DFT results

crystal, symmetry, functional, remark, enthalpy of formation [eV per atom]
O2PtRb2, Immm, SevenNet-l3i5 (machine-learned potential), -, -1.0
BiCsLiRb, P21/m, WC, doubtful: it includes the strain energy of another functional's geometry, -0.4
BiK2Na, P63/mmc, LDA, doubtful: it includes the strain energy of another functional's geometry, -0.4
BiS3Sb2Sc6, C2/m, PET-MAD-S 1.6 (machine-learned potential), -, -1.5
AgCaLaZn, P4mm, r2SCAN+SOC, -, -0.3
Sn2Te3, P-3m1, r2SCAN+rVV10, -, -0.2
InAl4N2P3, R3m, HSE06, -, -0.6
MgOSc3, Pm-3m, LDA, -, -1.4
CNTaV, P-6m2, HSE06, doubtful: it includes the strain energy of another functional's geometry, -0.7
Al6Ti2Zr, P6/mmm, HSE06, doubtful: it includes the strain energy of another functional's geometry, -0.4
PbGe2Te3, Cm, PET-OMat-S (machine-learned potential), -, -0.2
InS2Se, P1, LDA, -, -0.3
Nb2Pt, I4/mcm, AM05, -, -0.4
Cr5Ga2Hf, P-4m2, vdW-DF-cx, doubtful: it includes the strain energy of another functional's geometry, 0.0
Ge2Si2Ti3V, Pm, rMS-RPBEl, doubtful: it includes the strain energy of another functional's geometry, -0.6
AlNi2Pt, I-4m2, MACE-MPA-0 (machine-learned potential), -, -0.5
La2NaO5STa, Pc, PBEsol, -, -2.9
Br6IrLiRb2, P-3m1, PET-OMat-S (machine-learned potential), -, -1.3
CdCu2GeS2Se2, Fmm2, LDA, doubtful: it includes the strain energy of another functional's geometry, -0.3
CdMg2Se3, Cc, optPBE-vdW, -, -1.1
CsRbTe, P4/nmm, rSCAN, -, -1.2
BGaTi3, Pm-3m, LAK, -, -0.4
LiTi2As3, P-4m2, PBEsol, -, -0.7
H2INa, P21/m, r2SCAN+D3(BJ), -, -0.8
CaI6MgTl2, Pm, LDA, doubtful: it includes the strain energy of another functional's geometry, -1.3
ScCuOSe, P4/nmm, SCAN+rVV10, -, -2.1
Ca4N6NbTa, C2, r²SCAN, -, -1.4
Rb2Li2Cd2Se3S, C2, rMS-RPBEl, -, -1.0
Ag6Au2Se3Te, R3, PET-OMat-S (machine-learned potential), -, -0.1
Ti2TaSn, Fm-3m, rVV10, -, -0.2
SSeTe2Zn4, P3m1, HSE06, -, -0.7
Al3CuSi2Y3, P-62m, PBEsol, -, -0.7